First-principles data

At the r2SCAN level, a Zn atom (bonded to 4 O; 3.97 Å from the defect) at an O vacancy (charge 0; the missing O was bonded to 2 In and 1 Ga; nearest metals Ga at 1.8 Å, In at 1.8 Å, In at 2.7 Å, Ga at 2.9 Å and Zn at 3.3 Å) in low-density amorphous structure of InGaZnO₄ at 5.53 grams per cubic centimetre (remark: such values missed their lab check; a learned potential made the glass) shows a ⁶⁷Zn quadrupole coupling C_Q (eQV_zz/h) of -27.5 MHz and a quadrupolar asymmetry parameter η_Q of 0.38.
According to LAK on r²SCAN geometries, a Zn atom (bonded to 4 O; 3.65 Å from the defect) at an O vacancy (charge 0; the missing O was bonded to 1 In and 3 Zn; nearest metals Zn at 1.7 Å, Zn at 1.9 Å, In at 2.2 Å, Zn at 2.4 Å and Zn at 3.1 Å) in a-InZnO (In:Zn = 1:3) (remark: such values missed their lab check; a learned potential made the glass; it may ionize in a larger cell) has a ⁶⁷Zn quadrupole coupling C_Q (eQV_zz/h) of 41.6 MHz.
According to HSE06 on r²SCAN geometries, a Zn atom (bonded to 4 O; 3.17 Å from the defect) at an O vacancy (charge +2; the missing O was bonded to 1 Ga and 3 Zn; nearest metals Zn at 2.1 Å, Zn at 2.4 Å, Ga at 2.5 Å, Ga at 2.9 Å and Zn at 3.2 Å) in amorphous 1:3:6 indium-gallium-zinc oxide (remark: such values missed their lab check; a learned potential made the glass; the structure isn't a minimum in HSE06; includes a lasting rearrangement of the glass) has a ⁶⁷Zn quadrupole coupling C_Q (eQV_zz/h) of -32.2 MHz.
According to r2SCAN, a Zn atom (bonded to 5 O; 3.39 Å from the defect) at an O vacancy (charge 0; the missing O was bonded to 1 In and 3 Ga; nearest metals Ga at 1.4 Å, Ga at 1.5 Å, Ga at 2.4 Å, In at 2.4 Å and Ga at 3.2 Å) in amorphous 1:3:2 indium-gallium-zinc oxide (remark: such values missed their lab check; a learned potential made the glass) has a ⁶⁷Zn quadrupole coupling C_Q (eQV_zz/h) of -17.4 MHz and a quadrupolar asymmetry parameter η_Q of 0.39.
At the r2SCAN level, a Zn atom (bonded to 4 O at 1.93 to 2.00 Å) in amorphous 2:1:2 indium-gallium-zinc oxide (defect-free, quenched sample 2) (remark: such values missed their lab check; a learned potential made the glass) shows a ⁶⁷Zn quadrupole coupling C_Q (eQV_zz/h) of -8.4 MHz and a quadrupolar asymmetry parameter η_Q of 0.74.
At the HSE06 on r²SCAN geometries level, a Zn atom (bonded to 5 O; 3.68 Å from the defect) at interstitial H (charge -1; as H on metal; nearest metals Zn at 1.7 Å, Zn at 1.7 Å, Zn at 2.7 Å, In at 2.9 Å and Zn at 3.0 Å) in amorphous 1:1:2 indium-gallium-zinc oxide (remark: such values missed their lab check; a learned potential made the glass; usually not the lowest form at this charge) shows a ⁶⁷Zn quadrupole coupling C_Q (eQV_zz/h) of 24.2 MHz.
At the HSE06 on r²SCAN geometries level, a Zn atom (bonded to 4 O; 3.77 Å from the defect) at interstitial H (charge +1; as a hydroxyl; nearest metals Zn at 2.5 Å, Zn at 2.7 Å, Zn at 2.8 Å, Ga at 2.8 Å and Ga at 3.1 Å) in amorphous Ga-Zn oxide (Ga:Zn = 1:2) (remark: such values missed their lab check; a learned potential made the glass; includes a lasting rearrangement of the glass) shows a ⁶⁷Zn quadrupole coupling C_Q (eQV_zz/h) of 18.7 MHz.
At the r²SCAN with semicore states level, a Zn atom (bonded to 4 O at 1.92 to 2.01 Å) in amorphous 4:1:1 indium-gallium-zinc oxide (defect-free, quenched sample 1) (remark: such values missed their lab check; a learned potential made the glass; the sign means little, as η is near 1) shows a ⁶⁷Zn quadrupole coupling C_Q (eQV_zz/h) of -15.7 MHz.
At the r2SCAN level, a Zn atom (bonded to 5 O at 2.05 to 2.18 Å) in a-GaZnO (Ga:Zn = 1:5) (defect-free, quenched sample 1) (remark: such values missed their lab check; a learned potential made the glass) shows a ⁶⁷Zn quadrupole coupling C_Q (eQV_zz/h) of 15.6 MHz and a quadrupolar asymmetry parameter η_Q of 0.75.
According to r²SCAN with semicore states, a Zn atom (bonded to 4 O at 1.90 to 2.02 Å) in a-InZnO (In:Zn = 1:5) (defect-free, quenched sample 2) (remark: such values missed their lab check; a learned potential made the glass) has a ⁶⁷Zn quadrupole coupling C_Q (eQV_zz/h) of 19.7 MHz.
According to r2SCAN, a Zn atom (bonded to 4 O at 1.89 to 2.13 Å) in amorphous 2:1:1 indium-gallium-zinc oxide (defect-free, quenched sample 5) (remark: such values missed their lab check; a learned potential made the glass) has a ⁶⁷Zn quadrupole coupling C_Q (eQV_zz/h) of -25.6 MHz and a quadrupolar asymmetry parameter η_Q of 0.88.
At the r2SCAN level, a Zn atom (bonded to 4 O; 3.26 Å from the defect) at an O vacancy (charge +2; the missing O was bonded to 3 In; nearest metals In at 2.2 Å, In at 2.4 Å, In at 2.6 Å, In at 3.2 Å and Zn at 3.3 Å) in a-InZnO (In:Zn = 2:1) (remark: such values missed their lab check; a learned potential made the glass) shows a ⁶⁷Zn quadrupole coupling C_Q (eQV_zz/h) of 10.0 MHz and a quadrupolar asymmetry parameter η_Q of 0.27.
At the LAK on r²SCAN geometries level, a Zn atom (bonded to 4 O; 3.51 Å from the defect) at an O vacancy holding two H (charge +2; as one H on metal and a hydroxyl; the missing O was bonded to 1 In and 3 Zn; nearest metals Zn at 1.9 Å, Zn at 2.0 Å, Zn at 2.4 Å, In at 2.6 Å and Ga at 3.1 Å) in amorphous In-Ga-Zn oxide (In:Ga:Zn = 1:1:4) (remark: such values missed their lab check; a learned potential made the glass) shows a ⁶⁷Zn quadrupole coupling C_Q (eQV_zz/h) of -39.9 MHz.
At the r2SCAN level, a Zn atom (bonded to 4 O; to 5 O without the defect; 2.17 Å from the defect) at an O vacancy (charge +2; the missing O was bonded to 2 Ga and 1 Zn; nearest metals Zn at 2.2 Å, Ga at 2.3 Å, Ga at 2.6 Å, Zn at 3.3 Å and Zn at 3.5 Å) in amorphous 1:2:1 indium-gallium-zinc oxide (remark: such values missed their lab check; a learned potential made the glass) shows a ⁶⁷Zn quadrupole coupling C_Q (eQV_zz/h) of -25.8 MHz and a quadrupolar asymmetry parameter η_Q of 0.57.
According to r2SCAN, a Zn atom (bonded to 4 O; 3.95 Å from the defect) at an O vacancy holding one H (charge +1; as H on metal; the missing O was bonded to 3 In and 1 Zn; nearest metals In at 2.0 Å, In at 2.3 Å, In at 2.5 Å, Zn at 2.6 Å and Zn at 2.6 Å) in a-InZnO (In:Zn = 1:1) (remark: such values missed their lab check; a learned potential made the glass) has a ⁶⁷Zn quadrupole coupling C_Q (eQV_zz/h) of 33.0 MHz and a quadrupolar asymmetry parameter η_Q of 0.20.
According to HSE06 on r²SCAN geometries, a Zn atom (bonded to 4 O; 3.65 Å from the defect) at interstitial H (charge -1; as H on metal; nearest metals In at 1.8 Å, Ga at 2.0 Å, Ga at 2.6 Å, Zn at 2.8 Å and In at 3.4 Å) in amorphous 5:1:3 indium-gallium-zinc oxide (remark: such values missed their lab check; a learned potential made the glass; usually not the lowest form at this charge) has a ⁶⁷Zn quadrupole coupling C_Q (eQV_zz/h) of 29.5 MHz.
At the HSE06 on r²SCAN geometries level, a Zn atom (bonded to 5 O at 2.00 to 2.25 Å) in amorphous 2:2:1 indium-gallium-zinc oxide (defect-free, quenched sample 3) (remark: such values missed their lab check; a learned potential made the glass) shows a ⁶⁷Zn quadrupole coupling C_Q (eQV_zz/h) of 12.5 MHz.
According to r2SCAN, a Zn atom (bonded to 4 O; 2.55 Å from the defect) at interstitial H (charge +1; as a hydroxyl; nearest metals Zn at 2.4 Å, Zn at 2.6 Å, Zn at 2.6 Å, In at 2.7 Å and In at 2.8 Å) in a-InZnO (In:Zn = 1:2) (remark: such values missed their lab check; a learned potential made the glass) has a ⁶⁷Zn quadrupole coupling C_Q (eQV_zz/h) of 15.0 MHz and a quadrupolar asymmetry parameter η_Q of 0.55.